{"formula": "MgLu₂HfO₆", "sg": "R3, no. 146", "xc": "HSE06", "onset of strong absorption (10 per μm) [eV]": 6.888, "reflectance at 589 nm [%]": 10.92, "refractive index at 589 nm": 1.987, "extinction coefficient at 589 nm": 0.000, "refractive index at 193 nm": 2.536, "extinction coefficient at 193 nm": 0.033}
{"formula": "AgCuHgHfS₄", "sg": "I4̄, no. 82", "xc": "PBEsol", "formation energy [eV/atom]": -0.62}
{"formula": "B₄As₃P", "sg": "P4̄3m, no. 215", "xc": "MACE-MPA-0 (machine-learned potential)", "Vickers hardness (empirical estimate) [GPa]": 12.60, "longitudinal speed of sound in a polycrystal [km/s]": 7.814, "transverse speed of sound in a polycrystal [km/s]": 4.228, "elastic Debye temperature [K]": 593.0}
{"formula": "W₂CoAg", "sg": "Pmm2, no. 25", "case": "at 6 GPa", "xc": "LDA", "density of states within about 0.2 eV of the Fermi level [states/eV per atom]": 0.813, "mean Fermi velocity [10⁵ m/s]": 3.315}
{"formula": "cubic perovskite SrTaO₃", "sg": "Pm3̄m, no. 221", "case": "+4.5% biaxial strain parallel to (110), zero out-of-plane strain", "xc": "r²SCAN", "density of states within about 0.2 eV of the Fermi level [states/eV per atom]": 0.261, "energy relative to the unstrained cell [meV/atom]": 66.11, "mean in-plane stress, positive in tension [GPa]": 16.22}
{"formula": "NaLiSc₂S₄", "sg": "P3m1, no. 156", "case": "-4.5% biaxial strain parallel to (0001)", "xc": "r²SCAN", "mean electron effective mass [m_e]": 0.70}
{"formula": "Ta₂TiNb₁₂", "sg": "I4/m, no. 87", "case": "uniaxial strain ∥ [001]: -2.25%", "xc": "PBEsol", "volume [Å³/atom]": 17.3}
{"formula": "BaIn₄GeSi₂", "sg": "P4/mmm, no. 123", "xc": "PBEsol", "remark": "without LO-TO splitting", "highest zone-center phonon frequency [cm-1]": 359}
{"formula": "Ge₃SeTe₂", "sg": "Pmmn, no. 59", "xc": "HSE06", "calculated smallest direct gap [eV]": 0.754}
{"formula": "NiAgCu₂Al₆", "sg": "P3m1, no. 156", "xc": "r²SCAN", "volume [Å³/atom]": 15.0}
{"formula": "MgAgScSe₃", "sg": "Cm, no. 8", "xc": "r²SCAN", "elastic Debye temperature [K]": 176.3}
{"formula": "ZnSnAsP", "sg": "I2₁2₁2₁, no. 24", "case": "uniaxial strain ∥ [100]: +3.6%", "xc": "HSE06", "calculated band gap [eV]": 1.02}
{"formula": "Pd₃Co", "sg": "P6₃/mmc, no. 194", "case": "+1.5% biaxial strain parallel to (0001), zero out-of-plane strain", "measured": "unstrained Pd3Co (phase not stated): saturation moment per atom = 0.84 μB", "xc": "r²SCAN", "net magnetic moment [μB/atom]": 0.79}
{"formula": "BaZrPbO₅", "sg": "C2/c, no. 15", "xc": "N12-SX", "calculated smallest direct gap [eV]": 2.725, "median energy of the optical transitions [eV]": 8.684}
{"formula": "Pb4CdS2Se3", "sg": "R-3m", "xc": "PBEsol", "formation energy [eV/atom]": -0.53}
{"formula": "GaAl3P2Sb2", "sg": "Amm2", "xc": "r²SCAN+D3(BJ)", "hole mass (harmonic mean over directions) [m_e]": 0.238}